- In3AlAs4 (R3m), +1.5% biaxial strain in the (0001) plane: CHGNet 0.3.0+D3(BJ) (machine-learned potential) strain energy 0.972 meV per atom, average of the two in-plane principal stresses (tension taken as positive) 0.383 GPa
- orthorhombic YAl2N3 (Cmc21, #36), under uniaxial strain of +2% in the [010] direction: SevenNet-0+D3(BJ) (machine-learned potential) strain energy 2.350 meV per atom, uniaxial stress (tension positive) 3.091 GPa
- rhombohedral ordered CdS0.8Se0.2 (R3m, #160), (10-10) in-plane biaxial strain of -0.8%: PBEsol strain energy 0.978 meV per atom, average of the two in-plane principal stresses (tension taken as positive) -0.631 GPa
- orthorhombic ZrNbTi2O8 (C222, #21), (010) in-plane biaxial strain of +1.6%: PBE strain energy 4.732 meV per atom, average of the two in-plane principal stresses (tension taken as positive) 3.949 GPa
- rhombohedral BiAlO3 (R3m, #160), (0001) in-plane biaxial strain of +2.4%: LDA strain energy 15.65 meV per atom, average of the two in-plane principal stresses (tension taken as positive) 9.311 GPa
- tetragonal GeSc2Se2Te2 (I-4m2, #119), (001) in-plane biaxial strain of -1.6%: r2SCAN strain energy 7.179 meV per atom, average of the two in-plane principal stresses (tension taken as positive) -2.733 GPa
- rhombohedral Bi2TeI (R-3m, #166), (0001) in-plane biaxial strain of -3.6%: PBE+D3(BJ) strain energy 15.01 meV per atom, average of the two in-plane principal stresses (tension taken as positive) -1.909 GPa
- monoclinic Ti4CN3 (C2/m, #12), (001) in-plane biaxial strain of +1.2%: GFN1-xTB (tight binding) strain energy 3.759 meV per atom, average of the two in-plane principal stresses (tension taken as positive) 4.681 GPa
- cubic ordered Mg0.75Zn0.25O (Pm-3m, #221), under uniaxial strain of -4.5% in the [111] direction: rigid-ion Morse (force field) strain energy 15.87 meV per atom, uniaxial stress (tension positive) -11.61 GPa
- Sn2Si3Ge5 (R3m), +6.75% shear strain between [010] and [001]: GFN1-xTB (tight binding) strain energy 9.679 meV per atom, tangential stress 1.805 GPa
- AlBNP (P3m1), -2% biaxial strain in the (0001) plane: PET-OMat-S (machine-learned potential) strain energy 11.87 meV per atom, average of the two in-plane principal stresses (tension taken as positive) -8.395 GPa
- rhombohedral ordered In0.5Ga0.5P0.5As0.5 (R3m, #160), (0001) in-plane biaxial strain of +1.5%: LDA strain energy 4.886 meV per atom, average of the two in-plane principal stresses (tension taken as positive) 2.140 GPa
- hexagonal MgCd2S3 (P63mc, #186), (10-10) plane strained biaxially by +2%, remaining dimensions unchanged: PET-MAD-S 1.6 (machine-learned potential) strain energy 7.804 meV per atom, average of the two in-plane principal stresses (tension taken as positive) 2.470 GPa
- Hf2PtS5Se, atomically thin sheet, +2% in-plane uniaxial strain perpendicular to the shortest lattice vector, other dimensions fixed: PBE strain energy 2.261 meV per atom, σ2D (uniaxial, tensile positive) 1.038 N/m
- rhombohedral Mg2PCl (R3m, #160), (0001) in-plane biaxial strain of +1.2%: MACE-MPA-0 (machine-learned potential) strain energy 2.120 meV per atom, average of the two in-plane principal stresses (tension taken as positive) 1.104 GPa
- Cs2AgSbBr6 double perovskite (Fm-3m), -1% biaxial strain in the (001) plane: r2SCAN strain energy 1.181 meV per atom, average of the two in-plane principal stresses (tension taken as positive) -0.513 GPa
- hexagonal Na3Cl2Br (P-6m2, #187), (0001) plane strained biaxially by +3%, remaining dimensions unchanged: SevenNet-0 (machine-learned potential) strain energy 6.718 meV per atom, average of the two in-plane principal stresses (tension taken as positive) 1.365 GPa
- cubic AlP, under uniaxial strain of +3% in the [001] direction: PBE strain energy 5.121 meV per atom, uniaxial stress (tension positive) 2.735 GPa
- BN (P-6m2), -1% biaxial strain in the (0001) plane: r2SCAN+rVV10 strain energy 6.635 meV per atom, average of the two in-plane principal stresses (tension taken as positive) -12.00 GPa
- orthorhombic TaTiRu2Rh2Co2 (Pmmm, #47), (001) in-plane biaxial strain of +2.4%: PET-OMAD-S (machine-learned potential) strain energy 17.11 meV per atom, average of the two in-plane principal stresses (tension taken as positive) 8.332 GPa
- tetragonal PrCuAl3 (I4mm, #107), applied [110]–[001] shear of +1.5%: CHGNet 0.3.0 (machine-learned potential) strain energy 0.220 meV per atom, tangential stress 0.263 GPa
- monoclinic ordered PbSe0.75Te0.25 (C2/m, #12), (100) in-plane biaxial strain of +1.5%: PBEsol strain energy 2.719 meV per atom, average of the two in-plane principal stresses (tension taken as positive) 0.986 GPa
- anatase TiO2 (I41/amd, #141), (100) in-plane biaxial strain of -1.6%: Buckingham (force field) strain energy 7.608 meV per atom, average of the two in-plane principal stresses (tension taken as positive) -6.999 GPa
- monoclinic ordered Ta0.5Nb0.5VO5 (Pm, #6), (100) in-plane biaxial strain of +2.4%: PET-OMAD-S (machine-learned potential) strain energy 13.80 meV per atom, average of the two in-plane principal stresses (tension taken as positive) 6.169 GPa